Computed values

K₂CdGeTe₄ (space group I4̄) / DFT (PBEsol) (remark: doubtful) / average ε∞: 7.149 / static refractive index n(0) averaged over directions: 2.674
VGe₂ (space group I4/mmm) / PET-OMat-S (machine-learned potential) / formation energy per atom: -0.11 eV/atom
Ti₄C₃N (space group Pm3̄m) / DFT (PBEsol) / bulk modulus B: 278 GPa
zinc-blende SiC, strained +1.5% in shear between [110] and [001] / HSE06+BSE / n_BSE(589 nm): 2.742; vs experiment: unstrained SiC (β, F-43m): refractive index 2.63 (at 589 nm)
CdTlPSe (space group R3m) / PET-MAD-S 1.6 (machine-learned potential) / formation energy per atom: -0.29 eV/atom
2-MnP₄ (space group P1̄), -2% (010) biaxial strain / MACE-MPA-0+D3(BJ) (machine-learned potential) (remark: without LO-TO splitting) / highest phonon wavenumber at q = 0 (without LO–TO splitting): 528 cm^-1
Ti₃Mo₂Co (space group P4/mmm) / EAM (force field) / bulk modulus B: 154 GPa
Y₂ScCuAg₂O₆ (space group C2) / DFT (PBEsol) / bulk modulus B: 126 GPa
AlBP₂ (space group P3m1), under uniaxial strain of +1.5% in the [11̄00] direction / PET-OMAD-S (machine-learned potential) / mean phonon thermal conductivity κph at a temperature of 300 K: 52.57 W/(m K) / lattice thermal conductivity perpendicular to the c axis at room temperature: 55.37 W/(m K) / c-axis κ_lat at room temperature: 46.97 W/(m K) / average κL at room temperature (isotopically pure): 53.27 W/(m K)
In2Al2P3As (space group P-4m2) / HSE12s / computed electronic band gap: 1.89 eV
La2Zn2PSbO2 (space group P4mm), +3% uniaxial strain along [100] / r2SCAN meta-GGA (remark: without LO-TO splitting) / highest phonon wavenumber at q = 0 (without LO–TO splitting): 412 cm^-1
IrAl6Si2 (space group P-62m) / r2SCAN meta-GGA / bulk resistivity at room temperature: 13.7 μΩ cm
RhCo₅ (space group P4/mmm), cell parameters taken from RhCu₅ / HSE06 hybrid DFT / frequency of the lowest Γ-point optical mode (negative values denote imaginary frequencies): 83.93 cm^-1
SrZnInGe₂ (space group Imm2) / optB86b-vdW / average DOS within approximately ±0.2 eV of the Fermi level: 0.303 states/eV per atom
BaMgPF (space group P4/nmm) / PET-OMAD-S+D3(BJ) (machine-learned potential) / volume: 20.8 Å3/atom
CsBrF₂ (space group Pnnm) / DFT (PBEsol) (remark: without LO-TO splitting) / highest phonon wavenumber at q = 0 (without LO–TO splitting): 450 cm^-1
InAuSb₂ (space group Cmmm) / HSE06 hybrid DFT (remark: doubtful) / average electron speed at the Fermi level: 7.682 10⁵ m/s
RaAlO₆I (space group P312) / r2SCAN meta-GGA / frequency of the lowest Γ-point optical mode (negative values denote imaginary frequencies): 79.71 cm^-1 / average ε∞: 3.111 / static refractive index n(0) averaged over directions: 1.764 / optical anisotropy Δn (ne − no): -0.048
MgPtSn (space group F4̄3m) / DFT (PBEsol) / formation energy per atom: -0.68 eV/atom
HfTiCN (space group R3m), cell parameters taken from VTiCN / DFT-LDA / average DOS within approximately ±0.2 eV of the Fermi level: 0.255 states/eV per atom / average electron speed at the Fermi level: 7.569 10⁵ m/s
Sr2LuPO6 (space group Fm-3m) / DFT (PBEsol) / computed electronic band gap: 4.93 eV
Sc₂Zr₂FeRuCo₂ (space group I4mm), +2.4% equibiaxial strain in (001), other strain components zero / DFT (PBEsol) (remark: without LO-TO splitting) / highest phonon wavenumber at q = 0 (without LO–TO splitting): 298 cm^-1
Cs₂ThBr₅I (space group I4mm), under uniaxial strain of -0.8% in the [100] direction / PBE0 / computed direct band gap: 5.588 eV / E(ε) − E(0): 0.088 meV atom⁻¹ / longitudinal stress in uniaxial tension (+) or compression (−): -0.078 GPa
LaTiGaGe₂ (space group I4̄m2) / PET-OMat-S (machine-learned potential) / bulk modulus B: 76 GPa
Cs₃Au₂I (space group Immm) / DFT-LDA / volume: 45.0 Å3/atom
Ga₂NSb (space group Pmc2₁), under uniaxial strain of +1.2% in the [100] direction / PET-OMat-S (machine-learned potential) / E(ε) − E(0): 0.418 meV atom⁻¹ / longitudinal stress in uniaxial tension (+) or compression (−): 0.554 GPa
CoAl₂Si (space group P6₃/mmc) / SevenNet-l3i5 (machine-learned potential) (remark: doubtful: the cell is unstable against strain in DFT) / C44: 41.16 GPa / ν (Hill average): 0.330 / polycrystalline P-wave velocity: 6.995 km/s / transverse wave speed cT in a polycrystalline solid: 3.527 km/s / Debye temperature ΘD from the average sound velocity: 496.4 K
ordered Ga₀.₇₅Al₀.₂₅P₀.₇₅Sb₀.₂₅ (space group R3m) / r2SCAN meta-GGA (remark: without LO-TO splitting) / highest phonon wavenumber at q = 0 (without LO–TO splitting): 410 cm^-1
Ti₃Pt₃Ge₂C (space group I4̄m2) / HSE06 hybrid DFT / computed direct band gap: 1.324 eV
In₂AlAs₂Bi (space group Cm) / DFT (PBEsol) / bulk modulus B: 51 GPa
Mg₃Zn₄Se₇ (space group R3) / r2SCAN+rVV10 / computed direct band gap: 2.444 eV
Pb₄PBiO (space group I4mm), cell parameters taken from Ba₄PBiO / DFT (PBEsol) (remark: without LO-TO splitting) / highest phonon wavenumber at q = 0 (without LO–TO splitting): 369 cm^-1